Simulation summary

* (101)-oriented α-cristobalite SiO2 with 4.9 single surface silanol groups per square nanometer, etch step (*O)GeF3 + H2O(g) → *OH + GeF3(OH)(g) (H2O breaking the last Ge-O back bond; once the site has reacted with 2 HF; Ge in place of the reacting Si atom; the site also has a dative bond to *OH), computational cell spanning 1.63 nm² in the surface plane: transition-state theory on HSE06-D3(BJ)//r2SCAN+rVV10 with a CCSD(T) cluster correction (remark: r2SCAN+rVV10 missed its lab check on barriers; the products lie above the transition state) log10 of the rate of crossing the barrier in s⁻¹ (from the gas at 1 Torr, per free site, 25 °C) -6.1, log10 of the rate of crossing the barrier in s⁻¹ (from the gas at 1 Torr, per free site, 250 °C) -3.0, log10 of the rate of crossing the barrier in s⁻¹ (from the gas at 1 Torr, per free site, 600 °C) -1.2, log10 of the rate constant of crossing the barrier in s⁻¹ (from the adsorbed state, 25 °C) -5.3, log10 of the rate constant of crossing the barrier in s⁻¹ (from the adsorbed state, 250 °C) 2.6, log10 of the rate constant of crossing the barrier in s⁻¹ (from the adsorbed state, 600 °C) 6.8
* chlorine-terminated Si(001)-2×1 surface, in-plane strain +1.5% (positive = tensile), reaction H(g) + Cl* → HCl(g) (abstraction by a radical) at a surface Si atom, cell cross-section 2.44 nm² parallel to the surface: transition-state theory on rev-vdW-DF2//r2SCAN+rVV10 (remark: r2SCAN+rVV10 missed its lab check on barriers) log10 of the rate of crossing the barrier in s⁻¹ (from the gas at 1 Torr, per free site, 400 °C) 5.4, log10 of the rate of crossing the barrier in s⁻¹ (from the gas at 1 Torr, per free site, 600 °C) 5.6
* clean Si-terminated Ge(001)-(2×1), reaction GeH4(g) → GeH3* + H* (dissociative adsorption) at the two atoms of one dimer (bare Si and bare Si), cell cross-section 2.56 nm² parallel to the surface: transition-state theory on HSE06-D3(BJ)//r2SCAN+rVV10 (remark: r2SCAN+rVV10 missed its lab check on barriers) log10 of the rate of crossing the barrier in s⁻¹ (from the gas at 1 Torr, per free site, 300 °C) 4.2, log10 of the rate of crossing the barrier in s⁻¹ (from the gas at 1 Torr, per free site, 400 °C) 4.0, log10 of the rate of crossing the barrier in s⁻¹ (from the gas at 1 Torr, per free site, 500 °C) 3.8, log10 of the rate constant of crossing the barrier in s⁻¹ (from the adsorbed state, 300 °C) 9.2, log10 of the rate constant of crossing the barrier in s⁻¹ (from the adsorbed state, 400 °C) 9.6, log10 of the rate constant of crossing the barrier in s⁻¹ (from the adsorbed state, 500 °C) 10.0
* H-terminated Ge(110) except at the reaction site, reaction Si2H6(g) → SiH3* + SiH3* (dissociative adsorption) at two bonded surface atoms (bare Ge and bare Ge), cell cross-section 1.36 nm² parallel to the surface: transition-state theory on HSE06-D3(BJ)//r2SCAN+rVV10 (remark: r2SCAN+rVV10 missed its lab check on barriers) log10 of the rate of crossing the barrier in s⁻¹ (from the gas at 1 Torr, per free site, 300 °C) -0.8, log10 of the rate of crossing the barrier in s⁻¹ (from the gas at 1 Torr, per free site, 400 °C) -0.4, log10 of the rate of crossing the barrier in s⁻¹ (from the gas at 1 Torr, per free site, 500 °C) -0.2, log10 of the rate constant of crossing the barrier in s⁻¹ (from the adsorbed state, 300 °C) 4.9, log10 of the rate constant of crossing the barrier in s⁻¹ (from the adsorbed state, 400 °C) 5.9, log10 of the rate constant of crossing the barrier in s⁻¹ (from the adsorbed state, 500 °C) 6.6